Simulation summary

Formula, Symmetry, Method, Unscreened Drude plasma energy [eV], Lowest of the three principal unscreened plasma energies [eV], Energy of the lowest plasmon mode [eV], αs (opaque sample) [%], VLT (10 nm film) [%], Bandwidth of hyperbolic dispersion [eV]
tetragonal lanthanum copper gold arsenide (La2Cu3AuAs4), "P-4m2, No. 115", r²SCAN, 3.93, 1.20, 14.83, 46, 21, 0.38
LaRh3GaB, Cmcm, r²SCAN, 1.72, 1.52, 13.44, 46, 24, 0.00
tetragonal intermetallic V4CrFe, "P4/mmm, No. 123", r²SCAN, 5.15, 3.90, 10.72, 37, 16, 0.00
NiAlTe, R3m, r²SCAN+rVV10, 2.25, 1.87, 17.47, 59, 36, 0.00